DFT results

transition-state theory on rev-vdW-DF2//r²SCAN+rVV10 gives the reaction HfI4 → HfI3* + I* at a full inhibitor layer of bis(dimethylamino)dimethylsilane (bound by SiMe2(NMe2)2 → SiC4H12N* + C2H6N*; 1.3 per nm²) on clean W(110) (1.48 nm² supercell, gas pressure 10 Pa) (remark: not checked against measurements; from a constrained structure, not a true saddle; the inhibitors move aside, over an unknown barrier; the rate leaves out the wait in a deeper state, so may be far too fast; the top may be a constrained point on the way into the layer; with estimated vibrations) a log10 of the site-normalised net rate (s⁻¹) at 250 °C, parallel reactions not considered of -9.7 and a log10 of the site-normalised net rate (s⁻¹) at 350 °C, parallel reactions not considered of -8.4.

transition-state theory on rev-vdW-DF2//r²SCAN+rVV10 predicts that the reaction Co(CO)3(NO) → Co(CO)2(NO)* + CO* at a full inhibitor layer of butanethiol (bound by BuSH → C4H9S* + ½ H2; 6.1 per nm²) on clean Cu(111) (1.48 nm² supercell, gas pressure 10 Pa) (remark: not checked against measurements; from a constrained structure, not a true saddle; the final products' energy is unknown; the inhibitors move aside, over an unknown barrier; with estimated vibrations) has a log10 of the site-normalised net rate (s⁻¹) at 150 °C, parallel reactions not considered of -43.6, a log10 of the site-normalised net rate (s⁻¹) at 250 °C, parallel reactions not considered of -35.3 and a log10 of the site-normalised net rate (s⁻¹) at 350 °C, parallel reactions not considered of -29.6.

transition-state theory on optB88-vdW//r²SCAN+rVV10 predicts that the reaction Ru(tmm)(CO)3 → C7H5O3Ru* + H* (by C-H scission, and then H2O leaves to the gas; Ru(tmm)(CO)3 = tricarbonyl(trimethylenemethane)ruthenium) at a full inhibitor layer of (dimethylamino)trimethylsilane (bound by SiMe3(NMe2) + H* → SiC3H9* + C2H7N; 2.8 per nm²), less one molecule per cell, on wz-CoO(0001) with 5.7 bridging OH nm⁻², as a model of the native oxide on cobalt (1.40 nm² supercell, gas pressure 10 Pa) (remark: not checked against measurements; this method nearly closes the oxide's gap; with estimated vibrations) has a log10 of the site-normalised net rate (s⁻¹) at 150 °C, parallel reactions not considered of -4.7, a log10 of the site-normalised net rate (s⁻¹) at 250 °C, parallel reactions not considered of -4.1 and a log10 of the site-normalised net rate (s⁻¹) at 350 °C, parallel reactions not considered of -3.6.

transition-state theory on r²SCAN+rVV10 predicts that the reaction AlMe2(OiPr) → AlMe(OiPr)* + Me* (AlMe2(OiPr) = isopropoxodimethylaluminium) on disordered RuO2 layer on Ru(0001), with 3.8 OH per nm² (a model of ruthenium's native oxide) (1.57 nm² cell, gas at 10 Pa) (remark: this method missed its lab check on sticking probabilities; a higher saddle may lie on the way; a lower, reacted state exists; a structure isn't fully relaxed; one patch of a glass that a learned potential made; the adsorbed molecule has a nearly broken bond; the product can fall back, so it assumes a further step that takes 1 s; the reference surface relaxed to a lower form) has a log10 of the site-normalised net rate (s⁻¹) at 150 °C, parallel reactions not considered of 4.2, a log10 of the site-normalised net rate (s⁻¹) at 250 °C, parallel reactions not considered of 3.7, a log10 of the site-normalised net rate (s⁻¹) at 350 °C, parallel reactions not considered of 3.2 and a log10 of the site-normalised net rate (s⁻¹) at 450 °C, parallel reactions not considered of 2.8.

transition-state theory on r²SCAN+rVV10 predicts that the reaction Mn(iPr-amd)2 → Mn(iPr-amd)* + iPr-amd* (Mn(iPr-amd)2 = bis(N,N'-diisopropylacetamidinato)manganese) on pristine TiN(100) (1.78 nm² supercell, gas pressure 10 Pa) (remark: this method missed its lab check on sticking probabilities; from a constrained structure, not a true saddle; the product can fall back, so it assumes a further step that takes 1 s; with estimated vibrations) has a log10 of the site-normalised net rate (s⁻¹) at 150 °C, parallel reactions not considered of 1.0, a log10 of the site-normalised net rate (s⁻¹) at 250 °C, parallel reactions not considered of 1.5, a log10 of the site-normalised net rate (s⁻¹) at 350 °C, parallel reactions not considered of 1.4 and a log10 of the site-normalised net rate (s⁻¹) at 450 °C, parallel reactions not considered of -0.6.

transition-state theory on rev-vdW-DF2//r²SCAN+rVV10 predicts that the reaction Ru(dmbd)(CO)3 → Ru(dmbd)(CO)2* + CO* (Ru(dmbd)(CO)3 = tricarbonyl(2,3-dimethylbutadiene)ruthenium) on pristine TiC(100) (1.21 nm² supercell, gas pressure 10 Pa) (remark: this method missed its lab check on sticking probabilities; the product can fall back, so it assumes a further step that takes 1 s) has a log10 of the site-normalised net rate (s⁻¹) at 150 °C, parallel reactions not considered of 2.4, a log10 of the site-normalised net rate (s⁻¹) at 250 °C, parallel reactions not considered of 2.0, a log10 of the site-normalised net rate (s⁻¹) at 350 °C, parallel reactions not considered of -0.7 and a log10 of the site-normalised net rate (s⁻¹) at 450 °C, parallel reactions not considered of -2.7.

transition-state theory on HSE06-D3(BJ)//r²SCAN+rVV10 gives the reaction O-H* + MoCl5 → O-MoCl4* + HCl at a full inhibitor layer of butanal (bound by butanal + H* → C4H9O*; 3.0 per nm²), less one molecule per cell, on m-ZrO2(-111) hydroxylated with 4.5 bridging OH nm⁻² (1.33 nm² supercell, gas pressure 10 Pa) (remark: not checked against measurements; with estimated vibrations) a log10 of the site-normalised net rate (s⁻¹) at 250 °C, parallel reactions not considered of 4.1, a log10 of the site-normalised net rate (s⁻¹) at 400 °C, parallel reactions not considered of 4.1 and a log10 of the site-normalised net rate (s⁻¹) at 550 °C, parallel reactions not considered of 4.0.

transition-state theory on optB88-vdW//r²SCAN+rVV10 predicts that the reaction Ru(EtCp)2 → C14H17Ru* + H* (by C-H scission, and then H2O leaves to the gas; Ru(EtCp)2 = bis(ethylcyclopentadienyl)ruthenium) at a full inhibitor layer of butanethiol (bound by BuSH + OH* → C4H9S* + H2O; 4.1 per nm²), less one molecule per cell, on amorphous MoO3 with 4.1 OH/nm² (model of the native oxide on Mo) (1.46 nm² supercell, gas pressure 10 Pa) (remark: not checked against measurements; one patch of a glass that a learned potential made; the product can fall back, so it assumes a further step that takes 1 s; with estimated vibrations) has a log10 of the site-normalised net rate (s⁻¹) at 150 °C, parallel reactions not considered of -12.5, a log10 of the site-normalised net rate (s⁻¹) at 250 °C, parallel reactions not considered of -11.5 and a log10 of the site-normalised net rate (s⁻¹) at 350 °C, parallel reactions not considered of -11.1.

transition-state theory on HSE06-D3(BJ)//r²SCAN+rVV10 predicts that the reaction [C3H3N2]H* + HfCl4 → [C3H3N2]HfCl3* + HCl at a full inhibitor layer of imidazole (bound by imidazole + OH* → C3H3N2* + H2O; 3.3 per nm²) on amorphous HfO2 with 6.7 OH/nm² (1.19 nm² supercell, gas pressure 10 Pa) (remark: not checked against measurements; an unconfirmed saddle; one patch of a glass that a learned potential made; with estimated vibrations) has a log10 of the site-normalised net rate (s⁻¹) at 150 °C, parallel reactions not considered of -14.3, a log10 of the site-normalised net rate (s⁻¹) at 250 °C, parallel reactions not considered of -9.0 and a log10 of the site-normalised net rate (s⁻¹) at 350 °C, parallel reactions not considered of -5.5.

transition-state theory on r²SCAN+rVV10 predicts that the reaction [C2H3O2]* + Ru(acac)3 → acac* + [C2H3O2]Ru(acac)2 (Ru(acac)3 = tris(acetylacetonato)ruthenium) at a full inhibitor layer of acetic acid (bound by AcOH + OH* → C2H3O2* + H2O; 3.4 per nm²), less one molecule per cell, on amorphous SiO2 with 4.1 OH per nm² (1.45 nm² cell, gas at 10 Pa) (remark: not checked against measurements; crowded by its periodic images; one patch of a glass that a learned potential made; the slab has a lower form; with estimated vibrations) has a log10 of the site-normalised net rate (s⁻¹) at 150 °C, parallel reactions not considered of -17.8, a log10 of the site-normalised net rate (s⁻¹) at 250 °C, parallel reactions not considered of -15.4 and a log10 of the site-normalised net rate (s⁻¹) at 350 °C, parallel reactions not considered of -13.7.

transition-state theory on r²SCAN+rVV10 predicts that the reaction C4H7O2* → C4H7O* + O* at a full inhibitor layer of butanoic acid (bound by nPrCOOH → C4H7O2* + ½ H2; 6.3 per nm²) on clean Ru(0001) (surface cell area 1.57 nm²) (remark: this method missed its lab check on layers' densities and losses; faster ways of decomposing weren't searched; the product can fall back, so it assumes a further step that takes 1 s; the products may lie far above their lowest places; with estimated vibrations) has a log10 of the site-normalised net rate (s⁻¹) at 150 °C, parallel reactions not considered of -12.5, a log10 of the site-normalised net rate (s⁻¹) at 250 °C, parallel reactions not considered of -10.2, a log10 of the site-normalised net rate (s⁻¹) at 350 °C, parallel reactions not considered of -8.6 and a log10 of the site-normalised net rate (s⁻¹) at 450 °C, parallel reactions not considered of -7.4.

transition-state theory on rev-vdW-DF2//r²SCAN+rVV10 predicts that the reaction Ge-H* + Hf(NMe2)4 → Ge-Hf(NMe2)3* + HNMe2 (Hf(NMe2)4 = tetrakis(dimethylamido)hafnium) on Si0.5Ge0.5(100), with OH on each dimer's Si and H on its Ge, on alternate sides of the row (1.22 nm² cell, gas at 10 Pa) (remark: this method missed its lab check on sticking probabilities; one random arrangement of the alloy; with estimated vibrations) has a log10 of the site-normalised net rate (s⁻¹) at 150 °C, parallel reactions not considered of -2.5, a log10 of the site-normalised net rate (s⁻¹) at 250 °C, parallel reactions not considered of -3.3, a log10 of the site-normalised net rate (s⁻¹) at 350 °C, parallel reactions not considered of -3.8 and a log10 of the site-normalised net rate (s⁻¹) at 450 °C, parallel reactions not considered of -4.1.

transition-state theory on optB88-vdW//r²SCAN+rVV10 predicts that the reaction C4H10O3P* + H2O → BuPO3H2 + OH* at a full inhibitor layer of butylphosphonic acid (bound by BuPO3H2 → PC4H10O3* + ½ H2; 5.4 per nm²) on clean Co(0001) (1.47 nm² supercell, gas pressure 10 Pa) (remark: r2SCAN+rVV10 missed its lab check on layers' densities and losses; a lower path may exist; a structure isn't fully relaxed; the loss may only thin the layer) has a log10 of the site-normalised net rate (s⁻¹) at 150 °C, parallel reactions not considered of -10.9, a log10 of the site-normalised net rate (s⁻¹) at 250 °C, parallel reactions not considered of -8.6, a log10 of the site-normalised net rate (s⁻¹) at 350 °C, parallel reactions not considered of -7.1 and a log10 of the site-normalised net rate (s⁻¹) at 450 °C, parallel reactions not considered of -6.1.

transition-state theory on rev-vdW-DF2//r²SCAN+rVV10 predicts that the reaction Si-H* + Hf(OiPr)4 → Si-OiPr* + HfH(OiPr)3 (Hf(OiPr)4 = tetraisopropoxohafnium) on Si(100)-(2×1), with one H on each dimer atom (2.36 nm² cell, gas at 10 Pa) (remark: this method missed its lab check on sticking probabilities) has a log10 of the site-normalised net rate (s⁻¹) at 150 °C, parallel reactions not considered of -6.9, a log10 of the site-normalised net rate (s⁻¹) at 250 °C, parallel reactions not considered of -6.3, a log10 of the site-normalised net rate (s⁻¹) at 350 °C, parallel reactions not considered of -5.9 and a log10 of the site-normalised net rate (s⁻¹) at 450 °C, parallel reactions not considered of -5.5.

transition-state theory on r²SCAN+rVV10 predicts that the reaction Ru(dmpd)* + H2 → RuH* + Hdmpd on product state of O-H* + Ru(dmpd)2 → O-Ru(dmpd)* + Hdmpd on amorphous Ta2O5 with 4.7 OH per nm² (1.27 nm² supercell, gas pressure 10 Pa) (remark: not checked against measurements; one patch of a glass that a learned potential made; the precursor's own reaction is doubtful; the product can fall back, so it assumes a further step that takes 1 s; the reference surface relaxed to a lower form; the saddle covers only part of the step; the slab has a lower form) has a log10 of the site-normalised net rate (s⁻¹) at 150 °C, parallel reactions not considered of -9.1, a log10 of the site-normalised net rate (s⁻¹) at 250 °C, parallel reactions not considered of -9.5, a log10 of the site-normalised net rate (s⁻¹) at 350 °C, parallel reactions not considered of -9.8 and a log10 of the site-normalised net rate (s⁻¹) at 450 °C, parallel reactions not considered of -10.0.

transition-state theory on HSE06-D3(BJ)//r²SCAN+rVV10 predicts that the reaction [C6H6N]* + GaCl3 → Cl* + [C6H6N]GaCl2 at a full inhibitor layer of aniline (bound by aniline + OH* → C6H6N* + H2O; 4.5 per nm²), less one molecule per cell, on amorphous Al2O3 with 7.2 OH per nm² (1.11 nm² cell, gas at 10 Pa) (remark: not checked against measurements; from a constrained structure, not a true saddle; one patch of a glass that a learned potential made; the slab has a lower form; with estimated vibrations) has a log10 of the site-normalised net rate (s⁻¹) at 150 °C, parallel reactions not considered of 1.1, a log10 of the site-normalised net rate (s⁻¹) at 250 °C, parallel reactions not considered of 2.3 and a log10 of the site-normalised net rate (s⁻¹) at 350 °C, parallel reactions not considered of 1.9.